DFT results

Within DFT (r2SCAN), niobium iron nitride (Nb3FeN) in No. 63 is found to have a states at the Fermi level per eV per atom of its element (Nb 4d) of 0.72, a states at the Fermi level per eV per atom of its element (Fe 3d) of 0.85 and a states at the Fermi level per eV per atom of its element (N 2p) of 0.056.
Within r²SCAN+rVV10, C18H17N3S2 in No. 4 is found to have a mean Bader charge (C) of 0.07 e, a mean Bader charge (H) of 0.09 e, a mean Bader charge (N) of -1.01 e and a mean Bader charge (S) of 0.10 e.
intermetallic CaTaNbIr2 in No. 119 was studied in DFT (r2SCAN), where its mean Bader basin volume (Ca) equals 13.8 Å³, its mean Bader basin volume (Ta) equals 16.4 Å³, its mean Bader basin volume (Nb) equals 15.6 Å³ and its mean Bader basin volume (Ir) equals 28.6 Å³.
La4CTe in No. 15 was studied in DFT (r2SCAN), where its states at Fermi level with spin-orbit coupling equals 0.71 per eV per atom.
Within r²SCAN+rVV10, C12H26N2O10 in P-1 is found to have an electrons per atom (filled shells, C 2p) of 2.6, a band centre from the valence band top (filled shells, C 2p) of -4.87 eV, an electrons per atom (filled shells, H 1s) of 0.6, a band centre from the valence band top (filled shells, H 1s) of -5.38 eV, an electrons per atom (filled shells, O 2p) of 4.7 and a band centre from the valence band top (filled shells, O 2p) of -2.99 eV.
Within hybrid DFT (HSE06), Eu2SiO3Cl2 in No. 87 is found to have a calculated least direct gap of 3.04 eV.
francium sodium scandium bromide (Fr2NaScBr6) in No. 225 was studied in hybrid DFT (HSE06), where its calculated band gap equals 4.55 eV.
Within hybrid DFT (HSE06), potassium sodium chromium oxide (K2NaCrO4) in No. 82 is found to have a calculated band gap of 2.49 eV.